{"formula": "ordered Mg₀.₄Cd₀.₆S", "sg": "I-4m2, #119", "case": "(100) slab, thickness t = 4.1 Å", "xc": "HSE12s", "E_vac − E_CBM [eV]": 3.34}
{"formula": "ordered Cd₀.₆Zn₀.₄Se₀.₈Te₀.₂", "sg": "Imm2, #44", "case": "neutral Cd vacancy defect (VCd) (next to 2 Se and 2 Te), 30 atoms per supercell, pure elements as reference", "xc": "HSE", "remark": "doubtful: it includes the strain energy of another functional's geometry", "E_form [eV]": 2.45}
{"formula": "W₈Cr", "sg": "I4/mmm, #139", "case": "(100) slab, thickness t = 9.4 Å", "xc": "HSE", "calculated energy gap [eV]": 0.00}
{"formula": "Gd2OS2", "sg": "P21/c", "case": "(110) surface, 10.6 Å film", "xc": "HSE", "maximum site-projected spin moment [μ_B]": 6.940}
{"formula": "Ru₂Rh₃Pt₄", "sg": "C2/m, #12", "case": "(001) slab, thickness t = 11.6 Å", "xc": "optB88-vdW", "DOS near E_F (about ±0.2 eV) [states/eV per atom]": 1.276}
{"formula": "VCo₃Ga₂", "sg": "P4/mmm, #123", "xc": "GGA-PBEsol", "enthalpy of formation [eV per atom]": -0.29}
{"formula": "Pd₃AuP₈", "sg": "R-3, #148", "xc": "LAK", "DOS near E_F (about ±0.4 eV) [states/eV per atom]": 0.366}
{"formula": "LiNbO3-type ZnSnO3", "sg": "R3c", "xc": "GGA-PBEsol", "mean atomic volume [Å3/atom]": 11.3}
{"formula": "Hg₃Zn₃SeTe₅", "sg": "Pm, #6", "case": "Cd atom occupying a Hg lattice site (CdHg) (site 2 of 3), 1 in every 6 substituted", "xc": "SevenNet-l3i5 (machine-learned potential)", "substitution energy E_sub [eV]": -0.60}
{"formula": "Ta₃WIr₄", "sg": "Pmmm, #47", "xc": "BEEF-vdW", "DOS near E_F (about ±0.4 eV) [states/eV per atom]": 0.647}
{"formula": "γ-MoC", "sg": "P-6m2, #187", "case": "Pb atom occupying a Mo lattice site (PbMo), 1 in every 18 substituted", "xc": "MS-B86bl", "remark": "doubtful: it includes the strain energy of another functional's geometry", "substitution energy E_sub [eV]": 7.18}
{"formula": "Ge₆SnSe₈", "sg": "R-3, #148", "case": "isolated sheet, 1-layer slab", "xc": "rVV10", "VBM depth below vacuum [eV]": 5.65}
{"formula": "FeNiSe4", "sg": "P21/c", "case": "(001) surface, 11.5 Å film", "xc": "GGA-PBEsol", "DOS near E_F (about ±0.2 eV) [states/eV per atom]": 0.563, "maximum site-projected spin moment [μ_B]": 0.000}
{"formula": "Co₃Si", "sg": "Cmcm, #63", "case": "(001) slab, thickness t = 7.3 Å", "xc": "HISS", "remark": "doubtful: the cells may be in different spin or electronic states, so their differences needn't come from the stated change", "DOS near E_F (about ±0.2 eV) [states/eV per atom]": 0.138, "spin polarization ratio near the Fermi energy [%]": 71.12, "maximum site-projected spin moment [μ_B]": 1.802}
{"formula": "Mg₁₄CuAl", "sg": "P-6m2, #187", "case": "neutral Mg vacancy defect (VMg) (next to 2 Cu and 10 Mg), 48 atoms per supercell", "xc": "r²SCAN", "DOS near E_F (about ±0.4 eV) [states/eV per atom]": 0.329}
{"formula": "ordered Ca₃Sn₀.₅Si₀.₅O", "sg": "P4/mmm, #123", "xc": "rMS-RPBEl", "ΔE_mix vs. Pm-3m Ca₃SnO and Pm-3m Ca₃SiO [meV/atom]": 3.549}
{"formula": "TiAlMo₁₂", "sg": "P2/m, #10", "xc": "r²SCAN", "theoretical density [g/cm3]": 9.334, "mean distance to the closest neighbouring atom [Å]": 2.670, "cell length a [Å]": 6.885, "b lattice parameter [Å]": 4.440, "lattice constant c [Å]": 7.692, "conventional unit cell angle β [°]": 111.9}
{"formula": "Sc₅Pd₄Al", "sg": "P4/mmm, #123", "xc": "MACE-MPA-0 (machine-learned potential)", "frequency of the lowest Γ-point optical mode (negative values denote imaginary frequencies) [cm⁻¹]": 51.08}
{"formula": "Mg₂CuGaS₄", "sg": "I-42m, #121", "case": "Se atom occupying a S lattice site (SeS), 1 in every 16 substituted", "xc": "HISS", "calculated largest spacing between adjacent energy levels near the Fermi level [eV]": 3.603, "calculated HOMO-LUMO gap [eV]": 3.603}
{"formula": "MoRu₄Al₃", "sg": "I4/mmm, #139", "case": "neutral Mo vacancy defect (VMo), 32 atoms per supercell", "xc": "v2-sregTM", "remark": "doubtful", "DOS near E_F (about ±0.4 eV) [states/eV per atom]": 0.648}
{"formula": "FeCoPd2Mn2Ni2", "sg": "P2/m", "xc": "PET-OMat-S (machine-learned potential)", "enthalpy of formation [eV per atom]": 0.06}
{"formula": "ScZrS", "sg": "P4/nmm, #129", "case": "(100) slab, thickness t = 3.6 Å", "xc": "SG4", "remark": "doubtful: it includes the strain energy of another functional's geometry", "surface formation energy [J/m²]": 1.52}
{"formula": "Nb₇Mo", "sg": "P4/mmm, #123", "case": "neutral antisite Mo on the Nb sublattice (MoNb) (site 2 of 4), Nb-rich environment, 32 atoms per supercell", "xc": "r²SCAN", "E_form [eV]": 0.07}
{"formula": "double perovskite Ca₂CoTeO₆", "case": "(010) slab, thickness t = 8.4 Å", "xc": "HSE", "magnetic moment [μ_B/atom]": 0.37}
{"formula": "ordered SrPtSi₀.₅Ge₂.₅", "sg": "Amm2, #38", "xc": "r²SCAN", "enthalpy of formation [eV per atom]": -0.66}
{"formula": "Mn₂FePtPd₈", "sg": "Cm, #8", "xc": "HSE12s", "DOS near E_F (about ±0.4 eV) [states/eV per atom]": 0.436, "spin polarization ratio near the Fermi energy [%]": -51.19, "maximum site-projected spin moment [μ_B]": 4.528}
{"formula": "TiCu₂Al", "sg": "P6₃/mmc, #194", "case": "(10-10) slab, thickness t = 3.5 Å", "xc": "EAM (force field)", "surface formation energy [J/m²]": 1.69}
{"formula": "Ba2Ca2SbBiS", "sg": "I4mm", "case": "(100) surface, 10.4 Å film", "xc": "HSEsol", "calculated energy gap [eV]": 1.33}
{"formula": "La₃ScO₆", "sg": "Amm2, #38", "case": "(010) slab, thickness t = 4.7 Å", "xc": "r²SCAN", "remark": "doubtful: the cell's symmetry or starting geometry may have kept it from a lower structure", "calculated minimum vertical band gap [eV]": 1.530}
{"formula": "Ta₂W₄Ga₇B", "sg": "C2, #5", "xc": "PET-OMAD-S (machine-learned potential)", "mean atomic volume [Å3/atom]": 14.7}
{"formula": "tetragonal Na₃SbS₄", "case": "neutral interstitial H atom (Hᵢ), 32 atoms per supercell", "xc": "HSE", "maximum host-atom displacement Δr_max [Å]": 0.840}
{"formula": "Ta3C2", "sg": "R-3c", "xc": "HSE03", "DOS near E_F (about ±0.2 eV) [states/eV per atom]": 0.392}